Formula	Space group	System	Method	Remark	Relaxed ΔW_sep per Ir atom (bulk-to-surface E_seg, negative if embrittling) [eV]	Relative change in relaxed W_sep vs. the pure crystal [%]
Rh (rhodium)	No. 225	(111) cleavage through a layer of substitutional Ir on Rh sites, 4.0 Ir per nm² or 1 per 4 primitive cells of the plane, neutral cell, cut between atomic planes 2.19 Å apart	PBEsol on rescaled r²SCAN geometries	the same calculation in r2SCAN missed its lab check	0.11	1.4